Calculated properties

HSE06 predicts that a (010) slab of YRh₂Bi₂ in Pmmn (9.5 Å film) has a calculated band gap of 0.00 eV.